Computed values

We ran HSE06 on interstitial H near the interface of amorphous Al2O3 on β-Ga2O3(-201) (5.3 Å from interface 1 in a-Al$_{2}$O$_{3}$, bonded to 1 O for q = +1 and to 2 Al for q = -1) (remark: one site in one model; a metastable level; this method missed its lab check; includes rebonding) and found that its vertical level above valence band of β-Ga2O3 (charge 0 to -1) is 4.68 eV, its relaxation energy after the vertical transition from charge 0 to -1 is 2.23 eV, its vertical level above valence band of β-Ga2O3 (charge -1 to 0) is 0.68 eV, its relaxation energy after the vertical transition from charge -1 to 0 is 1.78 eV and its mass-weighted displacement ΔQ between charge states 0 and -1 is 2.9 amu^½ Å.